DFT results

AgRb₂Br₃Cl (Amm2, No. 38) was studied in LAK, where its density of states within about 0.4 eV of the Fermi level equals 0.337 states/eV per atom.
an AuV(100) slab (P2₁/m, No. 11) (5.5 Å thick film) was studied in HISS, where its work function equals 4.11 eV.
a Rh2O3(II)-type gallium oxide(010) slab (7.5 Å thick film) was studied in HSEsol (remark: doubtful: it includes the strain energy of another functional's geometry), where its surface energy equals 1.76 J/m².
Ag2SiSe3 (Cmc21) was studied in HISS, where its theoretical smallest direct gap equals 2.272 eV.